DFT results

Hg₄SeS₂Te [Pm, #6] by r2SCAN+D3(BJ)-ATM -> formation energy -0.21 eV/atom